Formula  Space group  System  Theory  Remark  Result  observed
K2ZrTeO6  Fm-3m  -  LDA+U  -  ν_VRH 0.233; polycrystalline longitudinal sound velocity 7.992 km/s; transverse wave speed c_T in a polycrystalline solid 4.718 km/s; Debye temperature from elastic constants 668.6 K  -
orthorhombic TiVGaAl  Pmmm, #47  -  r2SCAN  -  ρ 5.505 g/cc; average distance from each atom to its closest neighbor 2.701 Å; lattice parameter a 3.781 Å; b-axis length 3.859 Å; lattice constant c 4.041 Å; average distance from the V site to its 12 nearest neighbors 2.754 Å  -
tetragonal K2CdSiTe4  I-42m, #121  [110], [001] shear strain component = +1.2%  r2SCAN  -  average distance from each atom to its closest neighbor 2.844 Å; minimum first-shell distance around Cd 2.871 Å; maximum distance from Cd to its first-shell neighbors 2.873 Å  -
cubic ZrV3C4  Pm-3m, #221  -  r²SCAN-L  -  ΔH_f -0.5 eV/atom  -
rhombohedral CoO (cobalt(II) oxide)  R3m, #160  -  PBEsol+SOC  -  near-Fermi-level density of states (DOS, window half-width ≈ 0.4 eV) 0.858 states/eV per atom; maximum local spin moment 1.994 μ_B; maximum absolute local orbital moment 0.106 μ_B  CoO (rock salt, Fm-3m): ordered moment 3.8 μB (for Co)
TaW3Mo4  Pmmm  +1.5% biaxial strain in the (100) plane, other dimensions held  EAM (force field)  without LO-TO splitting  maximum zone-center phonon frequency (no LO-TO splitting) 246 cm-1  -
monoclinic Ba2N2Te  C2/m, #12  -  HISS  -  modulus of rigidity (Hill average) 22.34 GPa; VRH Young's modulus 56.87 GPa; ν_VRH 0.273; polycrystalline longitudinal sound velocity 3.717 km/s; transverse wave speed c_T in a polycrystalline solid 2.078 km/s; Debye temperature from elastic constants 227.8 K  -
rhombohedral KNaSr2Br6  R3, #146  -  MACE-MPA-0+D3(BJ) (machine-learned potential)  -  C44 8.26 GPa; ν_VRH 0.345; polycrystalline longitudinal sound velocity 2.910 km/s; transverse wave speed c_T in a polycrystalline solid 1.416 km/s; Debye temperature from elastic constants 143.8 K  -
trigonal KCdTlCl6  P312, #149  -  MS-PBEl  doubtful  directionally averaged hole effective mass (harmonic mean) 3.891 m_e  -
hexagonal HfTe  P-6m2, #187  at a pressure of 2 GPa  LAK  -  theoretical E_g 0.0 eV  -
rhombohedral CaCu4P2  R-3m, #166  +0.5% (0001) biaxial strain  HSE06  -  theoretical E_g 0.0 eV  -
tetragonal HfRh2Pd  P4/mmm, #123  -  PBEsol  without LO-TO splitting  maximum zone-center phonon frequency (no LO-TO splitting) 217 cm-1  -
cubic HfAuZn2  Fm-3m, #225  -  HSEsol+SOC  -  atomic volume 16 A^3/atom  -
trigonal HgZn2SSe2  P3m1, #156  -  HSE06  -  average electron effective mass 0.11 m_e  -
triclinic In2Al3GaP6  P1, #1  -  r²SCAN+D3(BJ)-ATM  doubtful: it includes the strain energy of another functional's geometry  ΔH_f -0.6 eV/atom  -
hexagonal PtIr2Cu3  P-6m2, #187  +2.25% (0001) biaxial strain, out-of-plane dimension fixed  r2SCAN  -  frequency of the lowest Γ-point optical mode (negative values denote imaginary frequencies) 39.24 cm-1  -
Lu3AgO6  P-1  -  r²SCAN+rVV10  -  atomic volume 13 A^3/atom  -
orthorhombic In2BiPO8  Immm, #71  -  r2SCAN  -  average distance between P and its 6 nearest neighbours 1.761 Å  -
tetragonal HfPtNiSi2  I-4m2, #119  -  vdW-DF-C09  -  atomic volume 15 A^3/atom  -
monoclinic Pb4SSe2Te  P2/m, #10  +1.6% (001) biaxial strain  r2SCAN  -  lattice parameter a 7.743 Å; b-axis length 4.472 Å; lattice constant c 7.524 Å; ρ 7.779 g/cc; average distance from each atom to its closest neighbor 3.092 Å; minimum first-shell distance around S 3.066 Å  -
CsAgH3  I4/mmm  -  HSE06  -  frequency of the lowest Γ-point optical mode (negative values denote imaginary frequencies) 47.20 cm-1  -
Ba3SrTaNbS9  P3m1  -  r2SCAN  -  ΔH_f -1.8 eV/atom  -
trigonal KRhSe2  P-3m1, #164  -  HSEsol  -  theoretical minimum direct band gap 2.043 eV  -
cubic MgScIrRh  F-43m, #216  -  r2SCAN  -  C44 79.45 GPa; ν_VRH 0.295; polycrystalline longitudinal sound velocity 5.121 km/s; transverse wave speed c_T in a polycrystalline solid 2.762 km/s; Debye temperature from elastic constants 366.7 K  -
triclinic CuNb2S5O  P1, #1  -  r²SCAN-L  -  near-Fermi-level density of states (DOS, window half-width ≈ 0.2 eV) 0.286 states/eV per atom  -
orthorhombic Co2PtNiAlSi  I2_12_12_1, #24  -1.5% (100) biaxial strain  PET-OMAD-S (machine-learned potential)  -  atomic volume 13 A^3/atom  -
hexagonal GdNiAs  P6_3/mmc, #194  -  SevenNet-0 (machine-learned potential)  -  C44 30.19 GPa; ν_VRH 0.363; polycrystalline longitudinal sound velocity 4.052 km/s; transverse wave speed c_T in a polycrystalline solid 1.877 km/s; Debye temperature from elastic constants 236.7 K  -
orthorhombic TiRh2  Cmmm, #65  +0.5% (001) biaxial strain  BLYP  -  atomic volume 15 A^3/atom  -
monoclinic FrRbAg2Te2  C2/m, #12  -  SG4  -  atomic volume 35 A^3/atom  -
Hf4O  Pm-3m  -  PBEsol  -  room-temperature resistivity 19 uOhm cm  -
fergusonite lutetium tantalate  C2/c, #15  -  HSE06  -  theoretical minimum direct band gap 5.896 eV  -
orthorhombic Cs2Y2MgCdSe6  Amm2, #38  -  r2SCAN  -  directionally averaged hole effective mass (harmonic mean) 0.674 m_e  -